Simulation summary

According to r2SCAN+rVV10, the reaction Si-C + NH3 → Si-NH2 + H-C of one molecule with one Si-C bond in amorphous silicon oxycarbide with 9% C and no H (modelled as Si42C10O64) (at one 1.94 Å bond picked for a low transition state, with the attacked Si bonded to 3 O and 1 C, and the leaving C to 4 Si at angles of 106°, 110° and 114° to the bond, in the product) (remark: the glass is a bond-switching model) has a Bader charge of the attacked Si of 3.21 e, a Bader charge of the leaving C of -2.18 e, a Bader charge of the molecule's N of -1.65 e and a Bader charge of the transferred H of 0.06 e.

At the r2SCAN+rVV10 level, the reaction Si-N + H2O → Si-OH + H-N of one molecule with one Si-N bond in amorphous phase of Si₄O₅N₂ (at one 1.76 Å bond picked as typical, with the attacked Si bonded to 3 O and 1 N, and the leaving N to 3 Si at angles of 111° and 119° to the bond, before the molecule comes) (remark: a learned potential made the glass) shows a Bader charge of the attacked Si of 3.22 e and a Bader charge of the leaving N of -2.31 e.